DFT results

With r2SCAN, we obtain for cubic Ti3AuN (space group Pm-3m) a sizes of spin moments (with spin-orbit coupling, Ti) of 0.28 μB and a net spin moment (with spin-orbit coupling) of 1.28 μB per formula unit.
Calculations on tetragonal NpPd2Ge2 (space group I4/mmm) with r2SCAN yield a sizes of spin moments (with spin-orbit coupling, Np) of 3.67 μB.
Calculations on monoclinic BiTcO4F (space group C2/m) with r2SCAN yield a sizes of spin moments (with spin-orbit coupling, Tc) of 0.34 μB.
Calculations on KMnVTe3 (space group P21/m) with r2SCAN+rVV10 yield a sizes of spin moments (with spin-orbit coupling, Mn) of 4.11 μB and a sizes of spin moments (with spin-orbit coupling, V) of 2.07 μB.
Calculations on orthorhombic CoPtCu (space group Pmmn) with r2SCAN yield a sizes of spin moments (with spin-orbit coupling, Co) of 2.15 μB and a sizes of spin moments (with spin-orbit coupling, Pt) of 0.27 μB.
With r2SCAN, we obtain for ZrCrPt6 (space group P4/mmm) a sizes of spin moments (with spin-orbit coupling, Cr) of 3.36 μB.
Calculations on orthorhombic BiCr2TiO8 (space group Cmmm) with r2SCAN+U yield a sizes of spin moments (with spin-orbit coupling, Cr) of 2.16 μB and a net spin moment (with spin-orbit coupling) of 5.00 μB per formula unit.
With r2SCAN+U, we obtain for trigonal NaLiUBr6 (space group P-31c) a sizes of spin moments (with spin-orbit coupling, U) of 1.85 μB and a net spin moment (with spin-orbit coupling) of 1.90 μB per formula unit.